WRhPtNi (I-4m2, No. 119) / r2SCAN / density of states within about 0.4 eV of the Fermi level: 0.687 states/eV per atom
PdAu₅InSb (Amm2, No. 38) / MACE-MPA-0 (machine-learned potential) / formation energy: -0.11 eV per atom
Y₂ScGe₂ (P4/mbm, No. 127) / PBEsol / volume: 22.2 Å³ per atom
(10-10) NaICl₂ surface (P6₃/mmc, No. 194), film thickness 11.4 Å / r2SCAN / ionization energy: 6.25 eV
Ta2Co (I4/mcm), (100) surface, 6.1 Å film / SG4 / work function: 3.49 eV
(110) Co₄ZnGa₃ surface (P4/mmm, No. 123), film thickness 8.0 Å / HISS / density of states within about 0.2 eV of the Fermi level: 0.184 states/eV per atom / spin polarisation near the Fermi level: 28.07 % / largest spin moment on one atom: 1.801 μB
MnCoNiSe₃ (P2₁/m, No. 11) / r2SCAN+rVV10 (remark: doubtful) / lattice constant a: 6.919 Å / lattice constant b: 3.511 Å / lattice constant c: 9.378 Å / density: 6.088 g/cm³ / mean distance to the nearest neighbour: 2.370 Å / β of the conventional cell: 101.4 °
Mg9Si5 (P63/m), Sb substituting for Si (site 1 of 3), 1 in 10 / LDA / density of states within about 0.4 eV of the Fermi level: 0.159 states/eV per atom
YAgAl (P-6m2), (11-20) surface, 9.1 Å film / r2SCAN+D3(BJ)-ATM (remark: doubtful: the cells may differ in a second way, such as a distortion that only some of them made, so their differences needn't come from the stated change) / work function: 3.89 eV
(101) Nb₂Cu surface (I4/mcm, No. 140), film thickness 7.6 Å / r2SCAN / mean distance to the nearest neighbour: 2.573 Å / distance between the film's outermost nuclei: 6.031 Å / shortest distance between two atoms: 2.432 Å
VPd9Zn2 (P4/mmm), neutral Pd vacancy (site 3 of 4), 48-atom cell, from the pure elements / BEEF-vdW (remark: doubtful: it includes the strain energy of another functional's geometry) / formation energy: 0.97 eV
WAl₅ (P6₃22, No. 182), W-site La, 25% La doping / HISS+SOC / density of states within about 0.4 eV of the Fermi level: 0.227 states/eV per atom
Sc₂ZrCoCu₂Al₃ (Amm2, No. 38), neutral Sc vacancy defect, cell size N_atoms = 36 / HSE06 / density of states within about 0.4 eV of the Fermi level: 0.606 states/eV per atom
rhombohedral KNbO₃ / HSE06 / calculated band gap: 3.90 eV
(100) Co₂PtPd surface (P4/nmm, No. 129), film thickness 8.0 Å / PBEsol / magnetic moment: 1.12 μB per atom
Ga₃AlSe₃S (P3m1, No. 156), Se-site Cl (site 6 of 6), 1 of 18 replaced / r2SCAN+D3(BJ) (remark: doubtful) / net spin moment of the cell: 0.125 μB / largest spin moment on one atom: 0.011 μB
(10-10) MgPdGa surface (P-62m, No. 189), film thickness 8.5 Å / HSE06 / work function: 4.23 eV
W₂CoPt₅ (Amm2, No. 38) / PBEsol / formation energy: -0.21 eV per atom
(100) Zn₂GaPN₄ surface (I-4, No. 82), film thickness 4.5 Å / vdW-DF2 / electron affinity: 5.35 eV
Ta2GaC MAX phase (P63/mmc) / PBEsol / density of states within about 0.4 eV of the Fermi level: 0.345 states/eV per atom
ZrTa2MoS8 (Pmm2), neutral Mo-on-Ta antisite (site 1 of 2), 24-atom cell / PBEsol / density of states within about 0.4 eV of the Fermi level: 0.536 states/eV per atom / net spin moment of the cell: 0.000 μB / largest spin moment on one atom: 0.000 μB
Au₂Cu₁₃ (P-1, No. 2), Au-site Li, 1 of 4 replaced / r2SCAN / substitution energy: -0.18 eV
Y4HfC5 (I4/m) / GAM / formation energy: 0.42 eV per atom
(010) CsSnF₂Br surface (Cm, No. 8), film thickness 3.6 Å / HSE06 / electron affinity: 2.12 eV